{"formula": "Fe4HfMg", "sg": "F-43m", "case": "neutral Fe_Hf, calculated in a cell of 24 atoms", "xc": "PBEsol+DMFT", "largest persistent d-electron local moment in the paramagnet [Bohr magnetons]": 2.319, "largest instantaneous d-electron local moment [Bohr magnetons]": 2.638}
{"formula": "Be2HgZn3S6", "sg": "C2", "case": "(100) surface, 16.7 Å film", "xc": "sX-LDA", "calculated smallest direct gap [eV]": 2.879}